Calculated properties

## CrBrCl2 (space group C2/m)
r2SCAN+U+rVV10 results
Cr–Cl nearest-neighbor distance: 2.35 Å
Cr–Br nearest-neighbor distance: 2.50 Å

## NaBi(CO₃)₂ (space group Pmc2₁, No. 26)
r2SCAN results
E_form: -1.6 eV/atom

## NaAg2Br4 (space group Imma)
r2SCAN+rVV10 results
main component V_zz of the EFG tensor at Na: -0.50 ×10²¹ V/m²
EFG asymmetry parameter η at the Na site: 0.66
modulus of the sodium nuclear quadrupole coupling e²Qq/h: 1.26 MHz
max. NQR freq. (Na): 0.673 MHz

## V₁₂IrSn₃ (space group Pmmm, No. 47)
r2SCAN results
V 3d PDOS at E_F (states/eV/V atom): 1.02
Ir 5d PDOS at E_F (states/eV/Ir atom): 0.32
Sn 5s PDOS at E_F (states/eV/Sn atom): 0.014
Sn 5p PDOS at E_F (states/eV/Sn atom): 0.14

## EuAuIn₂ (space group Cmcm, No. 63)
r2SCAN results
volume dependence of the magnetic moment, ∂ln m/∂ln V: 0.05
inverse volume compressibility: 60.1 GPa

## La₃YSc₄O₁₂ (space group Pm, No. 6)
r2SCAN results
main component V_zz of the EFG tensor at Y: -8.48 ×10²¹ V/m²
EFG asymmetry parameter η at the Y site: 0.55

## YSc2Pt (space group Immm)
r2SCAN results
computed band gap in the presence of spin-orbit coupling: 0.00 eV

## NdMgSn (space group I4/mmm, No. 139)
r2SCAN results
CIELAB lightness: 72
CIELAB red-green coordinate a*: 1
b*: 0.00
CIELAB chroma: 1

## CrPd₆Sb (space group P4/mmm, No. 123)
r2SCAN results
remark: metallic, and in good metals electrons carry most of the heat
B/G ratio: 3.09
P-wave velocity V_P: 4.66 km s⁻¹
shear-wave speed c_s: 2.21 km s⁻¹
average sound velocity: 2.49 km s⁻¹
Θ_D: 298 K
theoretical minimum κ_L: 0.81 W/(m K)

## LaAg(SO₄)₂ (space group P3̄m1, No. 164)
r2SCAN shifted to the HSE06 gap results
ordinary refractive index at 589 nm: 1.66
n (E ∥ c, λ = 589 nm): 1.67

## TaNbVO₆ (space group P3̄1c, No. 163)
r2SCAN+U results
modulus of the niobium nuclear quadrupole coupling e²Qq/h: 12.6 MHz
max. NQR freq. (Nb): 2.11 MHz
main component V_zz of the EFG tensor at V: 0.122 ×10²¹ V/m²
EFG asymmetry parameter η at the V site: 0.60
modulus of the vanadium nuclear quadrupole coupling e²Qq/h: 0.153 MHz
max. NQR freq. (V): 0.032 MHz

## AgMoTeO₆ (space group P3̄1c, No. 163)
r2SCAN results
B/G ratio: 3.59
P-wave velocity V_P: 4.29 km s⁻¹
shear-wave speed c_s: 1.93 km s⁻¹
average sound velocity: 2.18 km s⁻¹
Θ_D: 273 K
theoretical minimum κ_L: 0.80 W/(m K)

## Nb₁₂WO₃₃ (space group C2, No. 5)
r2SCAN results
shear modulus μ: 68.3 GPa
Young's modulus E: 181 GPa
transverse contraction ratio: 0.32
ρ: 4.75 g/cm³
inverse volume compressibility: 170 GPa
universal anisotropy: 1.0

## Sr₂(NO₃)(OH)₃ (space group P6̄2m, No. 189)
r2SCAN results
C11: 98.6 GPa
C12: 52.7 GPa
C13: 32.4 GPa
C33: 116 GPa
C44: 13.1 GPa

## Pb₃P₄O₁₃ (space group P1̄, No. 2)
HSE06 results
computed bandgap energy: 5.5 eV

## C₉H₇FO₂S (space group P1̄, No. 2)
r2SCAN+rVV10 results
density of states effective mass for electrons: 7.1 m₀
electron effective density of states (Nc) at 300 K: 4.8e+20 per cm³
energy separation to the next conduction band: 0.03 eV
m_h: 5.0 m₀
valence band DOS mass: 4.9 m₀
effective density of states at the valence band edge at 300 K: 2.7e+20 per cm³